DFT results

C-type dysprosia, Ta_Dy center, 24d Wyckoff site with 6 oxygen neighbors, average site–O distance 2.28 Å / HSE / Ta–O nearest-neighbour bond length for charge -1 1.95 Å / tantalum displacement from the lattice site in the -1 charge state 0.60 Å
HZO in Cmmm, No. 65, Ta_Zr center / r²SCAN (remark: this charge state isn't settled) / Ta–O nearest-neighbour bond length for charge -2 2.00 Å / tantalum displacement from the lattice site in the -2 charge state 0.24 Å / Ta–O nearest-neighbour bond length for charge -3 1.98 Å / tantalum displacement from the lattice site in the -3 charge state 0.26 Å
polar orthorhombic hafnia in Pca2_1, No. 29, Ta_Hf center / HSE / Ta–O nearest-neighbour bond length for charge -3 2.02 Å / tantalum displacement from the lattice site in the -3 charge state 0.72 Å / Ta–O nearest-neighbour bond length for charge -5 2.07 Å / tantalum displacement from the lattice site in the -5 charge state 0.67 Å